Calculated properties

We ran RPBE//rev-vdW-DF2 on the surface step Si(CH3)2(CHCH2)* → Si(CH3)(CHCH2)* + CH3* on aluminum/copper-terminated η2-CuAl(001), cell axes b < c < a (remark: not checked against measurements) and found that its Δ_rE for separately adsorbed species is 0.18 eV.